Simulation summary

ωB97M-V//ωB97X-D3(BJ) run on the gas-phase dissociative ionization e⁻ + YCl2(OMe) → YCl(OMe)⁺ + Cl + 2 e⁻ (remark: not checked against measurements) finished: 0 K thermochemical limit for the reaction = 11.30 eV
DLPNO-CCSD(T)/CBS//B3LYP-D4 plus ωB97M-V/SMD solvation run on wet-etch step in which aqueous HF2⁻ cleaves Si(OH)F2-H at the Si-H bond, with 3 extra explicit water molecules and 1 M etchant, via an associative route (remark: this method missed its lab check; in ωB97M-V/SMD it lies below a neighboring minimum, so is no barrier from that side) finished: ΔG‡(TS1) vs. separated reactants (Si–F formation, 25 °C) = 20.7 kJ mol⁻¹
HSEsol run on β-gallium oxide [C2/m], F_O–Mg_Ga pair, lowest formation energy configuration for each q (remark: the supercell may bias an open shell's anisotropy; not checked against measurements) finished: dE_f/dε_∥ ((001) biaxial strain, tension positive, charge state +1, EF = E_VBM) = -72 meV/%, first derivative of the defect formation energy with respect to tensile strain, [100] uniaxial stress, q = +1, Fermi level pinned at the top of the valence band = -8 meV/%
r2SCAN meta-GGA run on interstitial H near the Si3N4/Al0.25Ga0.75N interfaces on both polar faces, 5.4 Å deep in a-Si3N4 from interface 2 with the (000-1) N face of Al0.25Ga0.75N, coordination 1 N (q = +1), 1 Si (q = -1) (remark: one site in one model; shallow levels aren't counted) finished: stable charge state at the VBM of Al0.25Ga0.75N = 1 e, charge state with the lowest formation energy for EF at the CBM of Al0.25Ga0.75N = -1 e
PBEsol on r2SCAN+rVV10 geometries run on bulk BaTiO3 with the polar tetragonal P4mm structure, at -2% biaxial strain in its (001) plane (remark: not checked against measurements) finished: optical permittivity normal to (001) = 5.27
PBEsol + Boltzmann transport with a constant mean free path run on LaMg2Cu9 [P63/mmc], r2SCAN structure (remark: the same calculation in r2SCAN missed its lab check) finished: ordinary RH at 295 K (H ∥ a, low-field limit, negative if electron-like) = 4.27 ×10⁻¹⁰ m³/C, 295 K low-field ordinary Hall coefficient (B along c, electrons negative, holes positive) = -2.61 ×10⁻¹⁰ m³/C, ordinary ⟨RH⟩ (295 K, B → 0, orientation average) = 1.98 ×10⁻¹⁰ m³/C
HSE06 hybrid DFT run on beta-silicon nitride, Mn_Si, charge -1, spin 2, about Cs symmetry, nucleus: Si with 4 N at 1.67 to 1.75 Å, 3.08 Å from the atom with the most spin, mean of 4 alike (remark: the isotropic part lacks core polarization) finished: eigenvalue of A(²⁹Si) closest to zero = -3.50 MHz, median-magnitude eigenvalue of A(²⁹Si) = -4.05 MHz, ²⁹Si HF tensor principal value Aii (largest in magnitude) = -5.47 MHz
PBEsol (partly with r2SCAN force constants) + T-matrix and Boltzmann transport run on bixbyite indium oxide, Mg_i, [defect] = 1×10²⁰ cm⁻³, q = +2, ignoring scattering from mobile carriers (remark: the same calculation in r2SCAN missed its lab check on dopants that give free carriers; the defect's scattering is probably a little low) finished: kL (T = 200 K) = 17.4 W/m-K, kL (T = 400 K) = 8.21 W/m-K, kL (T = 600 K) = 5.64 W/m-K
GGA-PBEsol run on anatase cell of 8 TiO2 units with 1 of its titanium atoms replaced by zirconium, (001)-oriented film under 0% biaxial strain, space group P-42m (remark: not checked against measurements) finished: strain-induced energy change ΔE from the zero-stress state = 0.0 meV per formula unit, ⟨σ∥⟩ (tension positive) = 0.0 GPa
ωB97M-V//ωB97X-D3(BJ) run on gaseous SnClI, name: chloroiodotin (remark: not checked against measurements) finished: vertical ionization potential = 9.37 eV, AIE = 9.17 eV, EA_ad = 1.79 eV
GGA-PBEsol run on polar orthorhombic ZrO2 with Ce substituting for 6.25% of the cations, on a (001) polar-phase template at -2% epitaxial strain, in its own energetically favored orientation, one Zr30Ce2O64 quasirandom configuration (remark: not checked against measurements) finished: shortest edge length of the pseudo-cubic unit cell = 4.976 Å, pseudocubic lattice parameter bpc, with apc ≤ bpc ≤ cpc = 5.168 Å, length of the longest pseudocubic cell edge = 5.295 Å
HSE06 hybrid DFT run on interstitial H in amorphous In-Ga-Zn oxide (In:Ga:Zn = 1:3:2), Fermi level at the conduction band minimum, against ½H2 (remark: a learned potential made the glass; not checked against measurements) finished: inter-sample standard deviation of the defect formation energy at its most stable site, charge +1 = 0.17 eV, between-sample standard deviation of the formation energy at the energetically most favorable site for charge -1, with the -1 state restricted to the hydride = 0.13 eV
ωB97M-V//ωB97X-D3(BJ) run on F-atom loss on electron ionization of gaseous SnF2I (products: SnFI⁺ + F + 2 e⁻) (remark: not checked against measurements) finished: 0 K thermochemical limit for the reaction = 12.08 eV
HSE06-D3(BJ)//r2SCAN+rVV10 run on a-Al2O3 slab with 7.2 surface OH per nm², 3-hexyne adsorbed, A = 1.11 nm² per cell (remark: not checked against measurements; includes a surface proton's move; one patch of a glass that a learned potential made; the slab has a lower form) finished: molecular E_ads, negative for exothermic adsorption = -0.88 eV
HSE06 on r2SCAN geometries run on non-crystalline In-Zn oxide of metal composition In:Zn = 1:3, O atom (bonded to 2 In and 1 Zn at 1.92 to 2.15 Å), defect-free, melt-quenched sample 1 (remark: such values missed their lab check; a learned potential made the glass) finished: NQCC C_Q for ¹⁷O = 3.68 MHz
scalar-relativistic r2SCAN run on isolated neutral Sn–Xe atom pair, best candidate found for the electronic ground state finished: E(next) − E(lowest) for the electron configurations found at R = 0.35 Å = 0.64 eV, E(next) − E(lowest) for the electron configurations found at R = 0.45 Å = 0.98 eV, E(next) − E(lowest) for the electron configurations found at R = 0.6 Å = 0.28 eV, E(next) − E(lowest) for the electron configurations found at R = 0.7 Å = 0.02 eV, E(next) − E(lowest) for the electron configurations found at R = 0.8 Å = 0.07 eV, E(next) − E(lowest) for the electron configurations found at R = 0.9 Å = 0.19 eV
PBE0-D3(BJ)//ωB97X-D3(BJ) run on gas-phase ion-pair dissociation e⁻ + CFClI2 → CFClI⁺ + I⁻ + e⁻ (remark: not checked against measurements) finished: 0 K thermochemical limit for the reaction = 6.72 eV
PBE0-D3(BJ) run on gaseous [YMe3]2 finished: dipole moment of the molecule, μ = 0.02 D, energy of the highest-lying occupied molecular orbital = -6.30 eV, calculated HOMO-LUMO energy gap = 5.21 eV, zero-point vibrational energy (ZPVE) = 534.5 kJ mol⁻¹, S° at T = 298 K = 596 J/(mol K), strongest infrared absorption peak, harmonic wavenumber = 422 1/cm
HISS run on interstitial H near the interface of SiO2 on the polar faces of 4H-SiC, 2.4 Å into the 4H-SiC from interface 2, the C face, (000-1), of 4H-SiC against SiO2, bonded to 1 C + 1 Si at charge +1, bonded to 1 C at charge -1, Fermi level at the VBM of 4H-SiC, against H2 molecules (remark: one site in one model; not checked against measurements) finished: formation energy for a defect charge of +1 = -0.15 eV, formation energy for a defect charge of 0 = 0.38 eV, formation energy for a defect charge of -1 = 2.88 eV
ωB97M-V//ωB97X-D3(BJ) run on gas-phase dissociative electron attachment e⁻ + Mo(CO)5(PMe3) → Mo(CO)5⁻ + PMe3 (remark: not checked against measurements) finished: 0 K thermochemical limit for the reaction = 0.16 eV
optB88-vdW//r2SCAN+rVV10 run on clean (100) surface of TiN, WF6 adsorbed, A = 1.16 nm² per cell (remark: not checked against measurements) finished: molecular E_ads, negative for exothermic adsorption = -3.18 eV
HSE06 on r2SCAN geometries run on non-crystalline In–Ga–Zn oxide with [In]:[Ga]:[Zn] = 3:1:2, O atom (bonded to 2 In and 1 Zn at 1.92 to 2.11 Å), defect-free, melt-quenched sample 5 (remark: such values missed their lab check; a learned potential made the glass) finished: NQCC C_Q for ¹⁷O = 5.68 MHz
LAK with a full core hole on r2SCAN geometries run on non-crystalline In–Ga–Zn oxide with [In]:[Ga]:[Zn] = 2:2:1, O atom (neighbours Ga at 1.84 Å (which has 4 O), Ga at 1.90 Å (5 O), In at 2.34 Å (6 O)), non-defective cell, melt-quench realization 1, spectrum broadened by 1 eV, photon energies calibrated using the experimental ZnO peak (remark: not checked against measurements; a learned potential made the glass) finished: O K-edge absorption cross section at the 1st of 2 peaks = 1.09 Mb, σ_peak (O K-edge, 2nd of 2 peaks) = 1.02 Mb
ωB97M-V//ωB97X-D3(BJ) run on gas-phase dissociative ionization e⁻ + InH2(hmds) → InH(hmds)⁺ + H + 2 e⁻, hmds: bis(trimethylsilyl)amido (remark: not checked against measurements) finished: 0 K thermochemical limit for the reaction = 8.90 eV